Calculated properties

With PET-OMat-S (machine-learned potential), we obtain for TaCrMo2P4 [Pmm2] a lowest optical phonon frequency at Γ (imaginary shown as negative) of 82.65 cm-1.
Calculations on HfTaGe2 [P4/mmm] with r2SCAN yield a lowest optical phonon frequency at Γ (imaginary shown as negative) of 61.11 cm-1.
Calculations on a sheet of TiS2 (on the lattice of ZrS2) with PBE yield a lowest optical phonon frequency at Γ (imaginary shown as negative) of -99.78 cm-1.
With SevenNet-0 (machine-learned potential), we obtain for SnGeSi6 [R3m] (+2.4% biaxial strain in the (0001) plane) a lowest optical phonon frequency at Γ (imaginary shown as negative) of 104.7 cm-1.
Calculations on Sn5Si3 [P-43m, no. 215] with GFN1-xTB (tight binding) yield a lowest optical phonon frequency at Γ (imaginary shown as negative) of -25.19 cm-1.
Calculations on Au10CdSn [C2, no. 5] with SevenNet-l3i5 (machine-learned potential) yield a lowest optical phonon frequency at Γ (imaginary shown as negative) of 24.05 cm-1.
Calculations on Cd2I3Cl [R-3m, no. 166] (+1.6% biaxial strain in the (0001) plane) with PBE+D3(BJ) yield a lowest optical phonon frequency at Γ (imaginary shown as negative) of 34.78 cm-1, a relative permittivity ε_r (electronic contribution, averaged over directions) of 4.723 and an orientationally averaged refractive index in the long-wavelength limit of 2.173.
Calculations on Sc4GaB2N7 [Cm, no. 8] with PET-OMat-S (machine-learned potential) yield a lowest optical phonon frequency at Γ (imaginary shown as negative) of 96.38 cm-1.
Calculations on TaNbRu2 [P4/mmm, no. 123] with PBE yield a lowest optical phonon frequency at Γ (imaginary shown as negative) of 105.2 cm-1.
Calculations on TiSiC2 [P6_3mc, no. 186] with MACE-MPA-0 (machine-learned potential) yield a lowest optical phonon frequency at Γ (imaginary shown as negative) of 97.34 cm-1.
With PBEsol, we obtain for rock-salt scandium(III) nitride (+2.25% shear strain between [001] and [110]) a lowest optical phonon frequency at Γ (imaginary shown as negative) of 298.4 cm-1.
Calculations on double perovskite Ba2FeMoO6 [Fm-3m] with SevenNet-0 (machine-learned potential) yield a lowest optical phonon frequency at Γ (imaginary shown as negative) of 89.97 cm-1.
With LDA, we obtain for rutile GeO2 [P42/mnm] a lowest optical phonon frequency at Γ (imaginary shown as negative) of 143.9 cm-1.
Calculations on a sheet of germanium(II) selenide (+1.2% uniaxial strain along a shortest lattice vector) with LDA yield a lowest optical phonon frequency at Γ (imaginary shown as negative) of 58.43 cm-1.
With PBEsol, we obtain for Ga2AlNAs2 [Imm2, no. 44] a lowest optical phonon frequency at Γ (imaginary shown as negative) of 63.22 cm-1.
Calculations on CsHg4As3 [P4/mmm, no. 123] with PET-MAD-S 1.6 (machine-learned potential) (remark: doubtful: it relaxed to a cell whose proportions differ from the given one's by over 8%) yield a lowest optical phonon frequency at Γ (imaginary shown as negative) of -33.53 cm-1.
Calculations on Na2LiAs3S6 [P2/m, no. 10] with PET-MAD-S 1.6 (machine-learned potential) yield a lowest optical phonon frequency at Γ (imaginary shown as negative) of -362.4 cm-1.
With PET-OMAD-S (machine-learned potential), we obtain for W3Mo5N8 [P-3m1] a lowest optical phonon frequency at Γ (imaginary shown as negative) of -150.4 cm-1.
With MACE-MPA-0 (machine-learned potential), we obtain for MgLaLuSe4 [I4mm, no. 107] a lowest optical phonon frequency at Γ (imaginary shown as negative) of -77.66 cm-1.
Calculations on CoFe2Ni [Pmm2, no. 25] with MACE-MPA-0 (machine-learned potential) yield a lowest optical phonon frequency at Γ (imaginary shown as negative) of 128.2 cm-1.
With PBE+D3(BJ), we obtain for MoSeTe [P-6m2, no. 187] (+0.75% uniaxial strain along [1-100]) a lowest optical phonon frequency at Γ (imaginary shown as negative) of 31.08 cm-1.
With PBE, we obtain for InGaSb2 [P3m1, no. 156] a lowest optical phonon frequency at Γ (imaginary shown as negative) of 32.84 cm-1.
Calculations on Cu2GaAlO4 [P-3m1] (+3.6% biaxial strain in the (10-10) plane) with PBEsol yield a lowest optical phonon frequency at Γ (imaginary shown as negative) of 72.39 cm-1.
With PBE+D3, we obtain for LiAgO [I4/mmm] a lowest optical phonon frequency at Γ (imaginary shown as negative) of 54.12 cm-1.